1. Mo(NH)F_ads → MoF_ads + NH_ads on Mo$_{2}$N(001) (β phase, Mo/N surface termination): rev-vdW-DF2 (remark: the barrier may be far too high, as the path may not begin at the reactant's lowest pose) Mo-N distance in the transition state (breaking bond) 2.77 Å, magnitude of the transition state's imaginary frequency (rigid slab) 300 cm-1, net Bader charge on the adsorbate in the transition state -0.74 e, zero-point correction to the forward barrier -0.04 eV